Compound  System  Theory  Remark  Surface segregation energy, substitutional solute in bulk Ir to the Ir fracture surface, negative if bound [eV]
Mo segregant at the Al-terminated Ir(111)/α-Al2O3(0001) coincidence interface  A = 0.77 nm² per solute, coincidence lattice of 3:1 surface meshes, azimuthal rotation 30°, Al2O3 strained by -1.1% and -1.1%  r2SCAN  not checked against measurements; an idealized interface, with no sites tried inside the Al2O3; the cell's two interfaces act on each other across the thin layer  -0.33